Computed values

compound  symmetry  method  DD-r2SCANH minimum direct gap minus fundamental gap [eV]
CrAlP  #107  DD-r²SCANH  0.39
LiGaTi<sub>2</sub>O<sub>6</sub>  #146  DD-r²SCANH with spin-orbit coupling  0.22